DFT results

Formula	Space group	Method	Remark	Refractive index	Birefringence
orthorhombic In$_{2}$Te$_{3}$	Imm2	r2SCAN+D3	of the electrons alone, at long wavelengths	3.01	0.00716